r2SCAN+U+rVV10 run on Cl2 Fe2 O3 Te1 [P2_1/m, No. 11] finished: average electron effective mass = 2.00 mₑ
DFT-r2SCAN run on Bi2 O6 Pt1 Zn1 [P2_1/c, No. 14] finished: E(VB) − E(VB−1) = 0.00 eV
DFT-r2SCAN run on In2 La1 Ni2 [C2/m, No. 12] finished: elastic modulus c44 = 50.6 GPa, elastic modulus c55 = 37.0 GPa, elastic modulus c66 = 25.6 GPa, elastic modulus c15 = 6.8 GPa, elastic modulus c25 = -15.0 GPa, elastic modulus c35 = -12.8 GPa
DFT-r2SCAN run on B4 Co4 Sr1 [P4_2/n, No. 86] finished: elastic modulus c16 = 22.8 GPa
DFT-r2SCAN run on Ga8 Pt1 Y2 [P4/mmm, No. 123] finished: reflectance at a wavelength of 450 nm = 66 %, reflectance at a wavelength of 550 nm = 63 %, reflectance at a wavelength of 633 nm = 63 %, reflectance at a wavelength of 650 nm = 64 %
DFT-r2SCAN run on Ga1 Mn1 Pd1 Ru1 [F-43m, No. 216] finished: mean Mn Bader volume = 10.3 Å^3, mean Ru Bader volume = 17.2 Å^3, mean Pd Bader volume = 16.5 Å^3, mean Ga Bader volume = 11.8 Å^3
DFT-r2SCAN run on Tl3MnSb2S6 [P-1] finished: Tl 6s electron count per atom (filled states) = 1.8, occupied Tl 6s band centre relative to the VBM = -4.75 eV, Tl 6p electron count per atom (filled states) = 1.0, Mn 3d electron count per atom (filled states) = 5.2, occupied Mn 3d band centre relative to the VBM = -3.28 eV, Sb 5s electron count per atom (filled states) = 1.8
DFT-r2SCAN run on Au2 La3 Zn4 [C2/m, No. 12] finished: width of the energy range where the principal components of Re ε differ in sign = 0.00 eV, ⟨ε2^inter⟩ (800–2500 nm) = 43
DFT-r2SCAN run on Au10 Mg3 Y4 [Cmce, No. 64] finished: shortest Au–Au bond length = 2.78 Å, Mg–Au nearest-neighbor distance = 2.81 Å, Y–Au nearest-neighbor distance = 2.88 Å
DFT-r2SCAN run on C2 Pt1 Rb2 [P-3m1, No. 164] finished: elastic modulus c11 = 39.4 GPa, elastic modulus c12 = 19.3 GPa, elastic modulus c13 = 8.9 GPa, elastic modulus c33 = 319 GPa, elastic modulus c44 = 5.3 GPa, elastic modulus c14 = -2.9 GPa
r2SCAN+rVV10 run on Br5 Cd1 K2 Rb1 [I4/mcm, No. 140] finished: abs(CQ) for K = 2.36 MHz, frequency of the uppermost K NQR line = 1.19 MHz, electric field gradient (EFG) Vzz at cadmium nuclei = -3.78 ×10²¹ V/m², EFG asymmetry (Cd) = 0.00
DFT-r2SCAN run on Fe1 Pd9 Ta2 [P4/mmm, No. 123] finished: mean Ta Bader volume = 12.8 Å^3, mean Fe Bader volume = 11.6 Å^3, mean Pd Bader volume = 15.9 Å^3
r2SCAN+rVV10 run on NbI5Br [Cm] finished: total magnetic moment per atom = 0.0 μB per atom
DFT-r2SCAN run on Mn2RhPt [I4/mmm] finished: average partial charge on manganese by Bader partitioning = 0.86 e, average partial charge on rhodium by Bader partitioning = -0.60 e, average partial charge on platinum by Bader partitioning = -1.12 e
DFT-r2SCAN run on Ag3 Pt2 Zn4 [C2/m, No. 12] finished: mean Pt Bader volume = 20.2 Å^3, mean Ag Bader volume = 16.1 Å^3, mean Zn Bader volume = 11.7 Å^3
r2SCAN shifted to the HSE06 gap run on I1 O8 Sc2 Tl1 [Cmmm, No. 65] finished: RI at 589 nm (along a) = 2.14, n (E ∥ b, λ = 589 nm) = 1.97, refractive index along the c axis at 589 nm = 2.11
DFT-r2SCAN run on Au12 Ba2 Pt5 [R-3m, No. 166] finished: atomic volume = 20 Å³/atom
DFT-r2SCAN run on Eu1 O6 Ru1 Te1 [P-31c, No. 163] finished: PDOS(EF) of europium 5d orbitals per eV per atom of Eu = 0.022, PDOS(EF) of europium 4f orbitals per eV per atom of Eu = 2.92, PDOS(EF) of ruthenium 4d orbitals per eV per atom of Ru = 1.18, PDOS(EF) of tellurium 5s orbitals per eV per atom of Te = 0.017, PDOS(EF) of tellurium 5p orbitals per eV per atom of Te = 0.020, PDOS(EF) of oxygen 2p orbitals per eV per atom of O = 0.078
DFT-r2SCAN run on Co1 Mn1 Zn2 [I4/mmm, No. 139] finished: atomic volume = 13 Å³/atom
DFT-r2SCAN run on Cu2 Hf1 Zr3 [P4mm, No. 99] finished: bulk elastic modulus = 117 GPa
DFT-r2SCAN run on Mg5PtIn [P4/mmm] finished: atomic volume = 21 Å³/atom
DFT-r2SCAN run on Ba2 Cu1 O6 W1 [I4/mmm, No. 139] finished: linear pressure coefficient of Eg = -29.9 meV/GPa, calculated dE_g/d ln V = 3.59 eV, calculated change in the smallest direct energy gap per unit volumetric strain = 3.00 eV, logarithmic volume derivative of the magnetic moment = 0.02, bulk modulus = 120 GPa
DFT-r2SCAN run on H1 Rh6 Ti2 [Fm-3m, No. 225] finished: average partial charge on titanium by Bader partitioning = 1.57 e, average partial charge on rhodium by Bader partitioning = -0.51 e, average partial charge on hydrogen by Bader partitioning = -0.10 e
r2SCAN+U run on inverse spinel nickel cobalt oxide [Imma, No. 74] finished: mean combined spin moment of each Ni atom and the polarization it induces = 2 μB